First-principles data

Ge1 Ni2 V1 (P21/m, No. 11)
functional: PBEsol
Debye temperature (elastic): 330.7 K